[PBEsol on r2SCAN geometries] W [Pm-3n], diffusion of interstitial Cr (remark: the same calculation in r2SCAN missed its lab check): highest saddle-point energy relative to the substitutional solute = 6.11 eV
[r2SCAN+rVV10] polar o-Hf0.5Zr0.5O2 with 3.12% of the cations replaced by Sr and 1.56% of the O sites left vacant as compensation, epitaxially strained to the (001) plane of the polar phase at +2% biaxial strain, in its own lowest-energy orientation, single Zr16Hf15SrO63 SQS: cell volume normalised by the number of cation sites = 34.47 Å^3, mean in-plane stress (tensile positive) = 5.6 GPa
[r2SCAN molecular dynamics] (100) surface of copper, initially bare, with 7.9 chlorine atoms added per square nanometer, recoil ejection of Cu from the surface, outward kick perpendicular to the surface on the Cu atom (8 Cu-Cu plus 2 Cu-Cl surface bonds, 1.66 Å below the top atom), 1.01 nm² supercell at 0 K (remark: not checked against measurements): estimated outward kinetic energy of the ejected CuCl2 after a recoil of 6.237 eV = 0.20 eV
[r2SCAN-D4/SMD//B3LYP-D4] hydrolytic cleavage of the silicon–oxygen bond of the SiO2 model compound Si(OH)2F-OSiH3 by H2O in an aqueous medium, +2 explicit H2O, pure H2O, associative (remark: this method missed its lab check; in ωB97M-V/SMD it lies below a neighboring minimum, so is no barrier from that side): Gibbs energy ΔG of transition state 2 (transfer of hydrogen) relative to the infinitely separated reactants at 25 °C = 44.1 kJ mol⁻¹, Gibbs free energy of TS3 (H transfer) relative to the separated reactants at 25 °C = 43.2 kJ mol⁻¹
[ωB97M-V//r2SCAN+rVV10] bixbyite-structure Y2O3(111) fluorinated to 3.1 F per nm², reaction YH* + F* + H2(g) → YH2* + HF(g) at a top Y atom (originally bonded to 3 O and 3 F), 1.94 nm² surface cell (remark: not checked against measurements): reaction energy of the ligand uptake step = 2.38 eV
[HSE06 (partly with r2SCAN force constants) + T-matrix and Boltzmann transport] OZn, Mn on the Zn site, 1×10^20 uncharged defects per cm³, each with 5 unpaired electrons (remark: the same calculation in r2SCAN missed its lab check; leaves out scattering by the defect's spin or reorientation): average rate of phonon scattering by defects at 1.5 THz from bond-stiffness changes alone = 0.25 ns⁻¹, average rate of phonon scattering by defects at 2 THz from bond-stiffness changes alone = 0.85 ns⁻¹, average rate of phonon scattering by defects at 3 THz from bond-stiffness changes alone = 12 ns⁻¹, average rate of phonon scattering by defects at 4 THz from bond-stiffness changes alone = 7.0 ns⁻¹
[PBEsol on HSE06 geometries] Ge, complex of a substitutional N impurity and a substitutional In impurity, at the measured lattice, charge -1, spin 1/2, about C3v symmetry, nucleus: In with 1 N at 2.32 Å and 3 Ge at 2.60 Å, part of the defect, 3.46 Å from the atom with the most spin (remark: the cell is far too small for this state; sensitive to the k-mesh; rough, as it's sensitive to the k-mesh; the isotropic part lacks core polarization): A_iso(¹¹⁵In) = -2.96 MHz, b(¹¹⁵In) (A∥ = a + 2b) = 5.70 MHz
[PBE0-D3(BJ)/SMD//B3LYP-D4] Al-O bond breaking by H2O2(aq), without O-O scission, in Al2O3 modeled as an AlCl2(H2O)-OAl(OH)2(H2O) cluster, pathway with the entering group first bound to the metal, at 1 M etchant with 3 more explicit waters (remark: this method missed its lab check; includes the metal's uptake of water; the metal may hold too few waters; forms with a further bridge, which can be much lower, were left out): Gibbs free energy of association of the separated reactants into the reactant complex at 25 °C = -24.5 kJ mol⁻¹, Gibbs free energy of the first transition state (Al-O bond formation and H transfer) relative to the separated reactants at 25 °C = 22.3 kJ mol⁻¹, Gibbs free energy change from the separated reactants to the bond-intact intermediate bearing a new non-water ligand on the metal center at 25 °C = -13.9 kJ mol⁻¹, Gibbs free energy change ΔG on going from the separated reactants to the second TS (Al–O scission) at 25 °C = 35.1 kJ mol⁻¹, free energy of the product complex with respect to the isolated reactants at 25 °C = 4.1 kJ mol⁻¹
[TASK on r2SCAN+rVV10 geometries] 2H-stacked MoTe2 (P63/mmc) in which oxygen substitutes for 1% of the tellurium atoms (impurity density 2.6×10²⁰ cm⁻³), neutral dopants periodically arranged in the layered bulk, cell fixed to the undoped r2SCAN+rVV10 one, spin-orbit interaction omitted (remark: the same calculation in HSE06 missed its lab check; other states lie between the host-like edges): calculated change in Eg with doping (host-like valence edge to host-like conduction edge) = -0.018 eV
[HSE06 on r2SCAN geometries] amorphous Ga-Zn-O with Ga:Zn = 1:5, Zn atom (bonded to 4 O; 3.48 Å from the defect) at an O vacancy holding two H (charge 0; as two H on metals; the missing O was bonded to 1 Ga and 3 Zn; nearest metals Ga at 1.6 Å, Zn at 2.1 Å, Zn at 2.2 Å, Zn at 3.0 Å and Zn at 3.5 Å) (remark: such values missed their lab check; a learned potential made the glass; includes a lasting rearrangement of the glass): nuclear quadrupole coupling constant C_Q of ⁶⁷Zn = -15.3 MHz
[r2SCAN+rVV10] Si(OEt)4 adsorbed on hydroxylated monoclinic HfO2(001), with 7.6 bridging OH per nm², 0.95 intact molecules per nm²: net charge of the adsorbed species by Bader partitioning = 0.08 e, vacuum level shift upon adsorption = -0.51 eV
[RPBE on r2SCAN geometries] Ga atom occupying an Ta site in amorphous Ta4N, averaged over sites (remark: not checked against measurements; a learned potential made the glass; sites were chosen for an easy hop of the host's atom): energy gained on bringing a Ta vacancy from far away to a neighbouring site = 0.03 eV, activation barrier for a jump into an adjacent vacant Ta site = 0.41 eV, vacancy-assisted diffusion activation energy measured from the Ta self-diffusion value (difference of migration barriers, less the binding to the vacancy) = -0.40 eV